Computed values

Calculations on the reaction RhCl(CO)* → RhCl* + CO* on Al/Rh-terminated RhAl(110) precovered with 4.0 Cl per nm² (1.01 nm² cell) with RPBE//rev-vdW-DF2 (remark: this method puts whole depositions too far uphill; the layer rearranges into a higher form than its reference, and a lower one may exist) yield a reaction energy relative to isolated adsorbed species, without coadsorbate interactions of 0.47 eV.
Calculations on the reaction CHCHCCHO* + O* → CHCHCCO* + OH* on Ir(100) with optB88-vdW//rev-vdW-DF2 (remark: not checked against measurements) yield a reaction energy relative to isolated adsorbed species, without coadsorbate interactions of 0.06 eV.
With RPBE//r2SCAN+rVV10, we obtain for the reaction N-WF3(NH2)2* + NH3 → N-WF2(NH2)3* + HF (co-reactant's ligand exchange; following N-H* + WF6 → N-WF5* + HF and then N-WF5* + NH3 → N-WF4(NH2)* + HF and then N-WF4(NH2)* + NH3 → N-WF3(NH2)2* + HF; the grafted W is bonded to one N of the surface; one surface proton has also moved) on (0001)-oriented beta-Si3N4 with surface concentrations of 6.0 NH2/nm2 and 6.0 NH/nm2 (cell area 1.50 nm²) (remark: not checked against measurements) a reaction energy with reactants and products at infinite separation of 1.11 eV, an overall reaction energy at the most favourable site found (isolated reactants → isolated products) of 0.99 eV, a reaction energy ΔEr before product desorption, referenced to the separated reactants of 0.10 eV and a gaseous product desorption energy of 1.01 eV.
With rev-vdW-DF2//r2SCAN+rVV10, we obtain for the ligand transfer F* + TiCl4 → Cl* + TiFCl3, which hands Cl to a top Hf atom (originally bonded to 6 F; already with 2 Cl in place of as many F) on (100) facet of HfF4 (1.52 nm² supercell) (remark: not checked against measurements; other bonds change too) a ΔE (separated reactants → separated products) of 0.68 eV, a ΔE from separated reactants to adsorbed products, prior to desorption of -0.17 eV and an E_des of the gaseous product of 0.86 eV.
Calculations on the reaction O-Zr(NMe2)3* + OH → O-Zr(NMe2)2(OH)* + NMe2 (ligand's substitution by a radical; following O-H* + Zr(NMe2)4 → O-Zr(NMe2)3* + HNMe2; the grafted Zr is bonded to one O and one OH of the surface) on α-cristobalite SiO2(101) with 4.9 single silanols per nm² (1.63 nm² cell) with RPBE//r2SCAN+rVV10 (remark: not checked against measurements; the starting surface has a lower form) yield an energy of the separated products relative to the separated reactants of -2.12 eV.
Calculations on the etch step *GaBr + HBr(g) → *GaBr-Br + H (on 1 P), where Br is shared with Ga (HBr splitting its H-Br bond; once the site has reacted with 1 HBr) on pristine GaP(110) surface (1.25 nm² supercell) with r2SCAN+rVV10 (remark: not checked against measurements; the product is barely a minimum) yield an energy of reaction, separated reactants to product of -0.80 eV.
Calculations on the reaction ZrCpCl3* → ZrCl3* + (Cp)* on Al-terminated D023-ZrAl3(110) with RPBE//rev-vdW-DF2 (remark: this method puts whole depositions too far uphill) yield a reaction energy relative to isolated adsorbed species, without coadsorbate interactions of 0.33 eV.
Calculations on the surface reaction Si3H8(ad) → SiH3SiH2SiH2(ad) + H(ad) on the Si termination of C54-TiSi2(111) in the presence of 5.9 preadsorbed I atoms per nm² (supercell area of 1.36 nm²) with RPBE//rev-vdW-DF2 (remark: not checked against measurements; it may split as it lands; the surface itself rearranges; an adsorbed state may be short-lived; the layer has a lower arrangement that the search missed) yield a reaction energy relative to isolated adsorbed species, without coadsorbate interactions of 0.55 eV.
With r2SCAN+rVV10//rev-vdW-DF2, we obtain for the elementary step Pt(C2H5)F5* + * → Pt(C2H4)F5* + H* on Pt(111) (remark: this method puts whole depositions too far uphill) a reaction energy relative to isolated adsorbed species, without coadsorbate interactions of 0.29 eV.
With optB88-vdW//rev-vdW-DF2, we obtain for the reaction Zr(CH3)2Cp2* → Zr(CH3)Cp2* + CH3* on Si-terminated ZrSi2(021) (axes c < a < b) (remark: this method puts whole depositions too far uphill) a reaction energy relative to isolated adsorbed species, without coadsorbate interactions of -1.11 eV.
Calculations on the reaction Al-O + HCl → Al-Cl + H-O of one molecule with one Al-O bond in amorphous Al3O3N (at one 1.83 Å bond picked as typical, with the attacked Al bonded to 4 O and 1 N, and the leaving O to 3 Al at angles of 114° and 129° to the bond) with PBE0-D3(BJ) on r2SCAN+rVV10 geometries (remark: the same calculation in r2SCAN+rVV10 missed its lab check on reaction energies; a learned potential made the glass; other bonds change too; the search is unsure in glasses with a metal; the molecule falls apart with no barrier; the attacked bond doesn't fully break) yield a ΔEr with respect to the isolated gas molecule and the empty glass host (exothermic if < 0) of 2.55 eV.
With rev-vdW-DF2, we obtain for CHCHCHCHCH* → CHCHCH* + C2H2* on Al-terminated NiAl(100) (remark: not checked against measurements) a reaction energy relative to isolated adsorbed species, without coadsorbate interactions of -0.72 eV.
With r2SCAN+rVV10//rev-vdW-DF2, we obtain for the reaction Hf(N(CH3)2)3(Cp)* → Hf(cyclo[CCHCHCHCH])(N(CH3)2)3* + H* on Si-terminated HfSi(210) (axes b < c < a) (remark: this method puts whole depositions too far uphill; an adsorbate's ring lies on the surface, and has nearly left its metal) a reaction energy relative to isolated adsorbed species, without coadsorbate interactions of -1.21 eV.
Calculations on the reaction CHCHCCHC* → CHCHCCC* + H* on Al/Cu-terminated η2-CuAl(001) (axes b < c < a) with rev-vdW-DF2 (remark: not checked against measurements) yield a reaction energy relative to isolated adsorbed species, without coadsorbate interactions of 0.41 eV.
Calculations on the etch step *TaO + *Cl → TaOCl(g) (the Ta is an adatom, and takes Cl from the terrace) on Ta(110) with a terrace Cl coverage of 4.9 nm⁻² (1.23 nm² supercell) with rev-vdW-DF2//r2SCAN+rVV10 (remark: not checked against measurements; its electronic state is in doubt; other bonds change too) yield a surface reaction energy before product desorption of -0.07 eV.
With r2SCAN+rVV10//rev-vdW-DF2, we obtain for CH3CHCH2* → CH3CCH2* + H* on Al/Cu-terminated θ-CuAl2(101) (remark: not checked against measurements) a reaction energy relative to isolated adsorbed species, without coadsorbate interactions of -0.39 eV.
With HSE06-D3(BJ)//r2SCAN+rVV10, we obtain for the ligand transfer F* + Si(CH3)3(NMe2) → NMe2* + SiF(CH3)3, which hands NMe2 to a top Sc atom (originally bonded to 5 F) on 5-fold site on the ScF3(100) surface (1.62 nm² supercell) (remark: not checked against measurements; the product has a lower form) a ΔE (separated reactants → separated products) of 0.80 eV and an E_des of the gaseous product of 1.25 eV.
Calculations on the reaction O-H* + O-Hf(OtBu)3* → (O)2Hf(OtBu)2* + tBuOH (later ligand exchange; following O-H* + Hf(OtBu)4 → O-Hf(OtBu)3* + tBuOH; the grafted Hf is bonded to two O of the surface) on hydroxylated m-HfO2(-111) with 2.3 terminal and 2.3 bridging OH groups per nm² (1.31 nm² supercell) with rev-vdW-DF2//r2SCAN+rVV10 (remark: not checked against measurements; may be largely strain) yield a ΔE_rxn (adsorbed products, before desorption) of 1.22 eV.
Calculations on the reaction Sn-O + H2O → Sn-OH + H-O of one molecule with one Sn-O bond in ZnSnO3 with an amorphous structure (2-bond average, typical sites) with r2SCAN+rVV10 (remark: this method missed its lab check on reaction energies; a learned potential made the glass; the search is unsure in glasses with a metal; many such bonds gave no path; at some sites the attacked bond doesn't fully break) yield a ΔEr with respect to the isolated gas molecule and the empty glass host (exothermic if < 0) of 0.85 eV.
With rev-vdW-DF2//r2SCAN+rVV10, we obtain for the etch step (*Ge)GeF3 + Br2(g) → *GeBr + GeBrF3(g) (Br2 breaking the last Ge-Ge back bond; once the site has reacted with 2 F2) on Ge(110) with one F on each top Ge atom (1.36 nm² supercell) (remark: not checked against measurements) a ΔE (separated reactants → separated products) of -2.08 eV.
Calculations on the reaction Si-O + H2S → Si-SH + H-O of one molecule with one Si-O bond in methyl-terminated OSG (SiCOH) with Me/Si = 1.0 (Si22C22O33H66 cell) (site selected as typical, Si–O distance 1.61 Å, first shell of 3 O and 1 C for the attacked Si and 2 Si for the leaving O, Si–O–Si = 149°) with rev-vdW-DF2 on r2SCAN+rVV10 geometries (remark: the same calculation in r2SCAN+rVV10 missed its lab check on reaction energies; the glass is a bond-switching model) yield a ΔEr with respect to the isolated gas molecule and the empty glass host (exothermic if < 0) of 0.95 eV.
Calculations on AlF2I* → AlFI* + F* on the Al-terminated Ni2Al3(10-11) surface with optB88-vdW//rev-vdW-DF2 (remark: this method puts whole depositions too far uphill) yield a reaction energy relative to isolated adsorbed species, without coadsorbate interactions of 0.32 eV.
Calculations on the reaction hfac* + HI* → Hhfac* + I* on Cu(111) (Hhfac: hexafluoroacetylacetone (enol), hfac: hexafluoroacetylacetonate) with RPBE//rev-vdW-DF2 (remark: not checked against measurements) yield a reaction energy relative to isolated adsorbed species, without coadsorbate interactions of -1.82 eV.
Calculations on CH2NH2* → CH2NH* + H* on Si/Ti-terminated Ti5Si3(0001) with rev-vdW-DF2 (remark: not checked against measurements; the program warned about an electronic state) yield a reaction energy relative to isolated adsorbed species, without coadsorbate interactions of -0.93 eV.